Simulation summary

## SrPdCuZn (space group No. 160)
HSE06 results
lowest optical phonon at the zone centre (negative if imaginary): 67.97 cm⁻¹

## MnCo2Al3 (space group No. 123)
SevenNet-l3i5 (machine-learned potential) results
energy of formation: -0.5 eV per atom

## ordered HfGe0.5Si0.5O4 (space group No. 82)
PBEsol results
mean electron mass: 1.21 electron masses

## TiSnTaSe6 (space group P3m1)
HISS results
density of states within about 0.2 eV of the Fermi level: 0.247 states/eV per atom

## AgCu2Sn5 (space group Cm)
SOGGA results
remark: doubtful: it includes the strain energy of another functional's geometry
energy of formation: 0.0 eV per atom

## Sr2HfS4 (space group Pbam)
mBEEF results
calculated band gap: 2.0 eV

## Nb4LiAlC2 (space group No. 187), on the lattice of Nb4ZnAlC2
optB88-vdW results
density of states within about 0.2 eV of the Fermi level: 0.613 states/eV per atom

## MnRu2Zn (space group No. 225)
PBEsol results
remark: not the ground state
energy of formation: 0.1 eV per atom

## ordered HgSe0.8Te0.2 (space group No. 156), -1% uniaxial strain along [0001]
PET-OMAD-S (machine-learned potential) results
volume: 30 Å³ per atom

## CoC4N2H4Br2 (space group Cmmm)
r2SCAN+rVV10 results
remark: doubtful: the run may have ended in a false, metastable or unconverged electronic or spin state
calculated band gap: 0.8 eV

## VS2H (space group No. 160)
r2SCAN-L results
mean electron mass: 1.01 electron masses

## ScBiO4 (space group No. 65), +0.5% biaxial strain in the (010) plane
PBEsol results
median energy of the optical transitions: 5.462 eV
energy relative to the unstrained cell: 0.732 meV/atom
mean in-plane stress, positive in tension: 2.161 GPa